Relaxed structures from a DFT study of Se on Si's site next to Zn on Si's site in Si (Fd-3m)

They can include metastable forms and reference structures, such as a clean host or a free molecule. Learned potentials proposed many of the starting structures, and made any amorphous part.

A periodic cell (SeSi214Zn), relaxed in HSE06:
216
Lattice="16.3327 0 0 0 0 16.3327 0 -16.3327 0" pbc="T T T"
Si 0.684 -15.651 0.687
Si 6.123 -15.651 0.678
Si 11.569 -15.653 0.683
Si 3.406 -12.928 0.681
Si 8.846 -12.93 0.681
Si 14.292 -12.929 0.683
Si 0.682 -10.21 0.678
Si 6.125 -10.207 0.681
Si 11.569 -10.207 0.681
Si 3.404 -7.485 0.683
Si 8.846 -7.485 0.681
Si 14.29 -7.484 0.678
Si 0.681 -4.764 0.684
Si 6.124 -4.764 0.683
Si 11.568 -4.766 0.681
Si 3.403 -2.041 0.684
Si 8.849 -2.043 0.678
Si 14.291 -2.044 0.687
Si 4.765 -14.291 2.041
Si 10.208 -14.29 2.043
Si 15.652 -14.29 2.044
Si 2.044 -11.561 2.036
Si 7.485 -11.568 2.042
Si 12.93 -11.569 2.043
Si 15.653 -8.852 2.036
Si 4.765 -8.845 2.043
Si 10.208 -8.846 2.042
Si 2.044 -6.124 2.045
Si 7.484 -6.125 2.043
Si 12.931 -6.125 2.041
Si 4.764 -3.404 2.045
Si 10.2 -3.404 2.036
Si 15.654 -3.404 2.047
Si 2.043 -0.682 2.047
Si 7.492 -0.681 2.036
Si 12.929 -0.68 2.044
Si 3.407 -15.651 3.403
Si 8.849 -15.651 3.404
Si 14.298 -15.659 3.406
Si 0.684 -12.917 3.389
Si 6.125 -12.929 3.402
Si 11.57 -12.93 3.403
Si 3.404 -10.205 3.403
Si 8.846 -10.207 3.403
Si 14.29 -10.21 3.404
Si 0.679 -7.494 3.394
Si 6.122 -7.483 3.405
Si 11.569 -7.486 3.402
Si 3.396 -4.756 3.412
Si 8.844 -4.764 3.403
Si 14.291 -4.767 3.403
Si 0.684 -2.044 3.41
Si 6.134 -2.039 3.394
Si 11.556 -2.044 3.389
Si 2.04 -14.27 4.742
Si 12.91 -3.401 4.742
Si 7.486 -14.291 4.763
Si 12.934 -14.295 4.761
Si 4.765 -11.566 4.762
Si 10.208 -11.569 4.762
Si 15.656 -11.571 4.766
Si 2.044 -8.843 4.764
Si 7.484 -8.845 4.763
Si 12.931 -8.847 4.763
Si 4.761 -6.121 4.767
Si 10.206 -6.126 4.762
Si 15.66 -6.134 4.754
Si 2.038 -3.398 4.784
Si 7.482 -3.404 4.764
Si 4.773 -0.688 4.754
Si 10.211 -0.684 4.766
Si 15.656 -0.684 4.772
Si 6.124 -15.651 6.121
Si 0.719 -15.649 6.098
Si 11.575 -15.648 6.13
Si 3.408 -12.93 6.12
Si 8.846 -12.928 6.122
Si 14.288 -12.936 6.13
Si 0.681 -10.204 6.124
Si 6.124 -10.205 6.124
Si 11.568 -10.206 6.122
Si 3.395 -7.475 6.132
Si 8.844 -7.485 6.124
Si 14.291 -7.484 6.121
Si 0.652 -4.763 6.124
Si 6.115 -4.756 6.132
Si 11.57 -4.768 6.12
Si 14.289 -2.079 6.098
Si 3.403 -2.012 6.124
Si 8.844 -2.041 6.124
Si 4.785 -14.27 7.487
Si 10.204 -14.292 7.484
Si 15.692 -14.295 7.469
Si 2.049 -11.564 7.478
Si 7.492 -11.561 7.484
Si 12.932 -11.564 7.484
Si 10.2 -8.852 7.484
Si 4.764 -8.843 7.484
Si 15.654 -8.841 7.484
Si 2.038 -6.104 7.489
Si 7.482 -6.124 7.484
Si 12.91 -6.146 7.487
Si 4.744 -3.398 7.489
Si 10.204 -3.409 7.479
Si 15.613 -3.418 7.47
Si 7.48 -0.682 7.484
Si 12.934 -0.72 7.47
Si 2.057 -0.641 7.47
Zn 0.794 -2.155 8.734
Si 8.84 -15.651 8.844
Si 3.429 -15.649 8.809
Si 14.221 -15.582 8.803
Si 0.682 -12.916 8.846
Si 6.138 -12.917 8.843
Si 11.559 -12.919 8.837
Si 3.403 -10.204 8.846
Si 8.849 -10.21 8.845
Si 14.291 -10.201 8.844
Si 0.684 -7.478 8.844
Si 6.134 -7.494 8.849
Si 11.556 -7.499 8.843
Si 8.844 -4.764 8.846
Si 14.289 -4.789 8.809
Si 6.118 -2.044 8.844
Si 11.556 -2.042 8.846
Si 3.403 -4.763 8.875
Si 2.058 -14.295 10.168
Si 7.483 -14.29 10.208
Si 12.904 -14.264 10.231
Si 4.762 -11.571 10.204
Si 10.205 -11.566 10.211
Si 15.654 -11.557 10.206
Si 7.492 -8.852 10.207
Si 2.043 -8.841 10.206
Si 12.929 -8.844 10.208
Si 4.774 -6.134 10.2
Si 10.211 -6.122 10.204
Si 15.656 -6.116 10.204
Si 2.058 -3.418 10.247
Si 7.48 -3.404 10.206
Si 12.934 -3.418 10.168
Si 4.755 -0.684 10.204
Si 10.196 -0.682 10.206
Se 15.609 -0.638 10.251
Si 6.121 -15.659 11.562
Si 11.549 -15.651 11.569
Si 0.724 -15.582 11.639
Si 3.397 -12.936 11.572
Si 8.844 -12.929 11.568
Si 14.291 -12.91 11.569
Si 0.684 -10.2 11.569
Si 6.123 -10.21 11.57
Si 11.569 -10.204 11.568
Si 3.407 -7.484 11.569
Si 8.849 -7.484 11.57
Si 14.298 -7.482 11.562
Si 0.718 -4.789 11.572
Si 6.124 -4.767 11.569
Si 11.575 -4.758 11.572
Si 3.429 -2.079 11.571
Si 14.221 -2.084 11.639
Si 8.84 -2.044 11.569
Si 4.766 -14.295 12.926
Si 10.201 -14.285 12.936
Si 2.043 -11.564 12.928
Si 7.485 -11.569 12.93
Si 12.924 -11.561 12.936
Si 4.765 -8.847 12.929
Si 10.208 -8.845 12.93
Si 15.652 -8.844 12.931
Si 7.486 -6.125 12.929
Si 12.934 -6.127 12.926
Si 10.204 -3.403 12.928
Si 15.692 -3.418 12.926
Si 2.058 -0.72 12.926
Si 7.483 -0.68 12.931
Si 15.629 -14.264 12.956
Si 2.04 -6.146 12.95
Si 4.785 -3.401 12.95
Si 12.904 -0.657 12.956
Si 8.844 -15.653 14.291
Si 14.291 -15.651 14.311
Si 3.397 -15.648 14.285
Si 0.69 -12.919 14.301
Si 6.124 -12.93 14.29
Si 11.567 -12.928 14.293
Si 3.406 -10.206 14.292
Si 8.846 -10.207 14.291
Si 14.292 -10.204 14.291
Si 0.684 -7.499 14.304
Si 6.125 -7.486 14.291
Si 11.57 -7.484 14.29
Si 3.407 -4.768 14.29
Si 8.846 -4.766 14.292
Si 14.288 -4.758 14.285
Si 11.559 -2.051 14.302
Si 0.682 -2.042 14.304
Si 6.138 -2.044 14.304
Si 15.656 -6.122 15.649
Si 4.762 -0.684 15.649
Si 2.043 -14.292 15.656
Si 7.485 -14.29 15.652
Si 12.924 -14.285 15.659
Si 4.765 -11.569 15.652
Si 10.206 -11.567 15.654
Si 15.649 -11.566 15.655
Si 2.044 -8.852 15.66
Si 7.485 -8.846 15.652
Si 12.93 -8.845 15.652
Si 4.765 -6.126 15.654
Si 10.208 -6.126 15.652
Si 2.049 -3.409 15.656
Si 7.492 -3.404 15.66
Si 12.932 -3.403 15.656
Si 10.205 -0.677 15.655
Si 15.654 -0.682 15.664

A periodic cell (SeSi214Zn, charge +1, net moment 1 μB), relaxed in HSE06:
216
Lattice="16.3327 0 0 0 0 16.3327 0 -16.3327 0" pbc="T T T"
Si 6.132 -15.65 0.682
Si 11.543 -15.648 0.684
Si 3.4 -12.93 0.688
Si 8.843 -12.926 0.682
Si 14.287 -12.904 0.684
Si 0.682 -10.202 0.683
Si 6.12 -10.206 0.68
Si 11.564 -10.204 0.683
Si 3.4 -7.483 0.673
Si 8.845 -7.481 0.681
Si 14.289 -7.493 0.682
Si 0.675 -4.78 0.666
Si 6.122 -4.761 0.673
Si 11.569 -4.761 0.688
Si 3.418 -2.036 0.665
Si 8.841 -2.043 0.683
Si 0.722 -15.566 0.756
Si 14.205 -2.083 0.757
Si 4.767 -14.291 2.039
Si 2.041 -11.563 2.043
Si 7.482 -11.565 2.042
Si 4.762 -8.843 2.04
Si 10.204 -8.843 2.042
Si 15.649 -8.849 2.046
Si 2.041 -6.133 2.046
Si 7.482 -6.123 2.04
Si 12.93 -6.128 2.04
Si 4.771 -3.403 2.045
Si 10.202 -3.402 2.043
Si 15.678 -3.407 2.044
Si 2.045 -0.707 2.044
Si 7.488 -0.678 2.045
Si 10.198 -14.281 2.052
Si 15.623 -14.257 2.073
Si 12.92 -11.559 2.052
Si 12.896 -0.651 2.073
Si 8.845 -15.651 3.409
Si 3.399 -15.644 3.399
Si 14.288 -15.65 3.425
Si 0.689 -12.917 3.416
Si 6.124 -12.927 3.403
Si 11.566 -12.927 3.409
Si 3.403 -10.203 3.403
Si 8.844 -10.205 3.403
Si 14.289 -10.206 3.409
Si 0.677 -7.489 3.406
Si 6.122 -7.483 3.4
Si 11.566 -7.485 3.404
Si 3.399 -4.76 3.396
Si 8.842 -4.764 3.403
Si 14.283 -4.76 3.399
Si 11.556 -2.05 3.416
Si 0.679 -2.04 3.419
Si 6.128 -2.038 3.405
Si 2.04 -14.292 4.769
Si 7.483 -14.288 4.766
Si 12.924 -14.285 4.776
Si 4.764 -11.566 4.763
Si 10.204 -11.565 4.767
Si 15.647 -11.567 4.771
Si 2.042 -8.845 4.766
Si 7.484 -8.845 4.762
Si 12.927 -8.844 4.766
Si 4.762 -6.123 4.76
Si 10.205 -6.125 4.763
Si 15.654 -6.12 4.762
Si 2.045 -3.406 4.77
Si 7.484 -3.403 4.765
Si 12.931 -3.402 4.769
Si 4.759 -0.682 4.762
Si 10.206 -0.676 4.771
Si 15.651 -0.68 4.778
Si 0.684 -15.652 6.133
Si 6.123 -15.651 6.123
Si 11.571 -15.654 6.134
Si 3.405 -12.929 6.124
Si 8.846 -12.929 6.127
Si 14.293 -12.933 6.134
Si 0.682 -10.209 6.122
Si 6.125 -10.206 6.124
Si 11.568 -10.207 6.127
Si 3.402 -7.482 6.124
Si 8.845 -7.486 6.124
Si 14.289 -7.484 6.123
Si 0.68 -4.764 6.128
Si 6.121 -4.763 6.124
Si 11.568 -4.766 6.124
Si 3.403 -2.041 6.128
Si 8.848 -2.043 6.122
Si 14.291 -2.045 6.133
Si 4.764 -14.291 7.485
Si 10.209 -14.29 7.488
Si 15.654 -14.295 7.495
Si 2.043 -11.566 7.482
Si 7.486 -11.568 7.485
Si 12.929 -11.57 7.488
Si 15.651 -8.854 7.479
Si 4.764 -8.844 7.482
Si 10.207 -8.847 7.485
Si 2.043 -6.124 7.488
Si 7.483 -6.125 7.482
Si 12.93 -6.125 7.486
Si 4.763 -3.404 7.488
Si 10.206 -3.404 7.482
Si 15.654 -3.404 7.492
Si 2.043 -0.683 7.492
Si 7.493 -0.68 7.479
Si 12.934 -0.682 7.495
Si 3.407 -15.653 8.848
Si 8.852 -15.652 8.848
Si 0.685 -12.927 8.843
Si 6.127 -12.93 8.845
Si 11.571 -12.932 8.849
Si 3.405 -10.207 8.842
Si 8.847 -10.208 8.846
Si 14.291 -10.213 8.848
Si 0.681 -7.498 8.835
Si 6.124 -7.485 8.844
Si 11.569 -7.488 8.845
Si 8.846 -4.766 8.842
Si 14.292 -4.768 8.848
Si 6.137 -2.041 8.835
Si 11.566 -2.046 8.843
Si 14.302 -15.663 8.861
Si 3.398 -4.759 8.855
Si 0.686 -2.047 8.853
Si 2.047 -14.283 10.202
Si 7.49 -14.291 10.205
Si 12.936 -14.297 10.208
Si 4.767 -11.566 10.202
Si 10.21 -11.571 10.206
Si 15.657 -11.575 10.211
Si 12.93 -8.851 10.205
Si 2.043 -8.85 10.202
Si 7.485 -8.846 10.204
Si 4.764 -6.125 10.206
Si 10.205 -6.128 10.202
Si 15.654 -6.144 10.193
Si 2.04 -3.401 10.225
Si 7.489 -3.404 10.202
Si 12.923 -3.408 10.203
Si 4.783 -0.683 10.192
Si 10.214 -0.685 10.211
Si 15.665 -0.693 10.227
Si 0.716 -15.665 11.569
Si 11.577 -15.65 11.575
Si 6.13 -15.649 11.563
Si 3.41 -12.927 11.564
Si 8.849 -12.93 11.566
Si 14.289 -12.938 11.575
Si 0.681 -10.207 11.566
Si 6.128 -10.208 11.565
Si 11.569 -10.21 11.566
Si 3.404 -7.49 11.564
Si 8.847 -7.489 11.565
Si 14.288 -7.491 11.564
Si 0.662 -4.781 11.558
Si 6.128 -4.765 11.564
Si 11.566 -4.771 11.565
Si 14.305 -2.077 11.57
Si 3.42 -2.022 11.558
Si 8.846 -2.042 11.566
Si 4.8 -14.257 12.925
Si 10.207 -14.293 12.93
Si 15.692 -14.295 12.923
Si 2.049 -11.564 12.922
Si 7.496 -11.561 12.926
Si 12.932 -11.568 12.93
Si 10.199 -8.857 12.926
Si 4.766 -8.849 12.925
Si 15.651 -8.848 12.925
Si 12.896 -6.161 12.925
Si 2.036 -6.132 12.917
Si 7.488 -6.127 12.925
Si 15.609 -3.487 12.932
Si 4.77 -3.397 12.917
Si 10.203 -3.41 12.922
Si 7.487 -0.679 12.925
Si 12.934 -0.72 12.924
Si 2.124 -0.637 12.931
Zn 0.757 -2.116 14.138
Si 3.455 -15.62 14.27
Si 8.842 -15.65 14.289
Si 14.211 -15.572 14.25
Si 0.682 -12.911 14.292
Si 6.145 -12.911 14.29
Si 11.556 -12.917 14.283
Si 3.405 -10.206 14.289
Si 8.846 -10.207 14.289
Si 14.289 -10.203 14.289
Si 0.681 -7.49 14.285
Si 6.131 -7.492 14.283
Si 11.55 -7.506 14.291
Si 3.416 -4.777 14.267
Si 8.845 -4.766 14.289
Si 14.259 -4.816 14.27
Si 6.129 -2.043 14.285
Si 11.55 -2.043 14.292
Si 2.057 -14.284 15.618
Si 4.763 -11.57 15.648
Si 2.041 -8.848 15.648
Si 4.773 -6.135 15.647
Si 10.209 -6.124 15.649
Si 15.641 -6.14 15.644
Si 7.486 -3.402 15.648
Si 12.923 -3.418 15.618
Si 4.779 -0.67 15.644
Si 7.488 -14.286 15.652
Si 12.898 -14.259 15.683
Si 10.202 -11.563 15.657
Si 15.652 -11.556 15.652
Si 7.487 -8.848 15.652
Si 12.925 -8.849 15.652
Si 2.108 -3.471 15.695
Si 10.195 -0.68 15.652
Se 15.605 -0.633 15.707

A periodic cell (SeSi214Zn), relaxed in HSE06:
216
Lattice="16.3327 0 0 0 0 16.3327 0 -16.3327 0" pbc="T T T"
Si 6.121 -15.659 0.673
Si 11.55 -15.652 0.681
Si 3.398 -12.936 0.684
Si 8.844 -12.93 0.68
Si 14.291 -12.91 0.681
Si 0.684 -10.201 0.681
Si 6.123 -10.21 0.681
Si 11.569 -10.205 0.68
Si 3.407 -7.485 0.681
Si 8.85 -7.484 0.681
Si 14.299 -7.482 0.673
Si 0.719 -4.79 0.683
Si 6.124 -4.768 0.681
Si 11.575 -4.758 0.684
Si 3.429 -2.079 0.683
Si 8.84 -2.045 0.681
Si 0.724 -15.582 0.751
Si 14.221 -2.085 0.751
Si 4.766 -14.295 2.038
Si 10.201 -14.285 2.047
Si 2.043 -11.565 2.04
Si 7.485 -11.569 2.042
Si 12.925 -11.562 2.047
Si 4.765 -8.847 2.041
Si 10.208 -8.846 2.042
Si 15.652 -8.844 2.043
Si 7.486 -6.126 2.041
Si 12.935 -6.127 2.037
Si 10.204 -3.404 2.04
Si 15.692 -3.419 2.037
Si 2.058 -0.72 2.037
Si 7.484 -0.681 2.043
Si 15.63 -14.265 2.068
Si 2.041 -6.146 2.062
Si 4.785 -3.401 2.062
Si 12.904 -0.658 2.068
Si 8.844 -15.653 3.403
Si 14.291 -15.652 3.422
Si 3.398 -15.649 3.397
Si 0.691 -12.92 3.413
Si 6.124 -12.931 3.402
Si 11.567 -12.928 3.405
Si 3.406 -10.207 3.404
Si 8.846 -10.207 3.403
Si 14.292 -10.205 3.403
Si 0.684 -7.499 3.415
Si 6.125 -7.486 3.403
Si 11.57 -7.485 3.402
Si 3.408 -4.768 3.402
Si 8.846 -4.767 3.404
Si 14.288 -4.758 3.397
Si 11.559 -2.051 3.413
Si 0.682 -2.043 3.416
Si 6.138 -2.045 3.415
Si 2.043 -14.293 4.768
Si 7.485 -14.291 4.764
Si 12.924 -14.285 4.771
Si 4.765 -11.57 4.763
Si 10.206 -11.567 4.766
Si 15.649 -11.566 4.766
Si 2.044 -8.853 4.771
Si 7.486 -8.846 4.764
Si 12.93 -8.846 4.764
Si 4.766 -6.126 4.766
Si 10.209 -6.126 4.763
Si 15.657 -6.123 4.761
Si 2.049 -3.41 4.768
Si 7.492 -3.405 4.771
Si 12.932 -3.404 4.768
Si 4.762 -0.685 4.761
Si 10.206 -0.677 4.766
Si 15.655 -0.683 4.775
Si 0.684 -15.652 6.132
Si 6.123 -15.652 6.122
Si 11.569 -15.653 6.128
Si 3.406 -12.929 6.126
Si 8.846 -12.93 6.126
Si 14.292 -12.93 6.128
Si 0.683 -10.21 6.122
Si 6.125 -10.207 6.126
Si 11.569 -10.207 6.126
Si 3.404 -7.485 6.128
Si 8.846 -7.486 6.126
Si 14.291 -7.484 6.122
Si 0.681 -4.764 6.128
Si 6.124 -4.765 6.128
Si 11.568 -4.767 6.126
Si 3.404 -2.042 6.128
Si 8.849 -2.043 6.123
Si 14.291 -2.045 6.132
Si 4.765 -14.292 7.486
Si 10.208 -14.291 7.487
Si 15.652 -14.29 7.488
Si 2.044 -11.561 7.48
Si 7.486 -11.569 7.486
Si 12.93 -11.569 7.487
Si 15.653 -8.853 7.48
Si 4.765 -8.845 7.487
Si 10.208 -8.846 7.486
Si 2.044 -6.125 7.49
Si 7.485 -6.126 7.487
Si 12.931 -6.126 7.486
Si 4.764 -3.405 7.49
Si 10.201 -3.405 7.48
Si 15.655 -3.404 7.491
Si 2.043 -0.683 7.491
Si 7.492 -0.681 7.48
Si 12.929 -0.68 7.488
Si 3.407 -15.652 8.848
Si 8.85 -15.651 8.849
Si 0.684 -12.917 8.833
Si 6.125 -12.93 8.847
Si 11.57 -12.931 8.848
Si 3.404 -10.205 8.847
Si 8.846 -10.207 8.847
Si 14.291 -10.21 8.849
Si 0.679 -7.495 8.838
Si 6.122 -7.483 8.85
Si 11.569 -7.486 8.847
Si 8.844 -4.765 8.848
Si 14.291 -4.768 8.848
Si 6.134 -2.04 8.838
Si 11.556 -2.045 8.833
Si 14.299 -15.659 8.851
Si 3.396 -4.756 8.857
Si 0.684 -2.045 8.854
Si 2.041 -14.271 10.186
Si 7.486 -14.292 10.207
Si 12.934 -14.295 10.206
Si 4.765 -11.567 10.207
Si 10.209 -11.569 10.207
Si 15.657 -11.572 10.21
Si 2.044 -8.843 10.208
Si 7.485 -8.845 10.207
Si 12.931 -8.847 10.207
Si 4.761 -6.122 10.211
Si 10.206 -6.126 10.207
Si 15.66 -6.135 10.198
Si 2.038 -3.399 10.228
Si 7.482 -3.405 10.208
Si 12.91 -3.401 10.186
Si 4.774 -0.688 10.198
Si 10.211 -0.685 10.21
Si 15.656 -0.684 10.216
Si 0.719 -15.649 11.543
Si 14.289 -2.079 11.543
Si 6.124 -15.652 11.565
Si 11.575 -15.649 11.574
Si 3.408 -12.931 11.564
Si 8.846 -12.929 11.566
Si 14.288 -12.936 11.574
Si 0.681 -10.205 11.568
Si 6.124 -10.205 11.568
Si 11.568 -10.207 11.566
Si 3.396 -7.476 11.576
Si 8.844 -7.485 11.568
Si 14.291 -7.485 11.565
Si 0.652 -4.764 11.569
Si 6.115 -4.756 11.576
Si 11.57 -4.769 11.564
Si 3.403 -2.013 11.569
Si 8.844 -2.042 11.568
Si 4.786 -14.271 12.931
Si 10.204 -14.293 12.929
Si 15.692 -14.295 12.914
Si 2.049 -11.565 12.923
Si 7.492 -11.561 12.928
Si 12.932 -11.565 12.929
Si 10.201 -8.853 12.928
Si 4.764 -8.843 12.928
Si 15.655 -8.841 12.929
Si 2.038 -6.105 12.934
Si 7.482 -6.125 12.928
Si 12.91 -6.146 12.931
Si 4.744 -3.399 12.934
Si 10.204 -3.41 12.923
Si 15.613 -3.419 12.914
Si 7.481 -0.683 12.929
Si 12.935 -0.72 12.914
Si 2.058 -0.641 12.914
Si 14.221 -15.582 14.248
Zn 0.795 -2.156 14.177
Si 8.84 -15.652 14.288
Si 3.429 -15.65 14.253
Si 0.682 -12.917 14.29
Si 6.139 -12.917 14.288
Si 11.559 -12.92 14.281
Si 3.404 -10.205 14.291
Si 8.849 -10.21 14.289
Si 14.291 -10.201 14.288
Si 0.684 -7.479 14.288
Si 6.134 -7.495 14.293
Si 11.556 -7.499 14.288
Si 3.403 -4.764 14.32
Si 8.844 -4.764 14.291
Si 14.289 -4.79 14.253
Si 6.118 -2.045 14.288
Si 11.556 -2.043 14.29
Si 2.058 -14.295 15.612
Si 4.762 -11.572 15.648
Si 15.655 -11.557 15.65
Si 4.774 -6.135 15.645
Si 10.211 -6.123 15.648
Si 15.656 -6.116 15.649
Si 12.935 -3.419 15.612
Si 4.756 -0.684 15.649
Si 10.197 -0.683 15.65
Si 7.484 -14.29 15.652
Si 12.904 -14.265 15.675
Si 10.206 -11.566 15.655
Si 7.492 -8.853 15.652
Si 2.043 -8.841 15.65
Si 12.929 -8.844 15.652
Si 2.058 -3.418 15.691
Si 7.48 -3.404 15.65
Se 15.61 -0.638 15.695
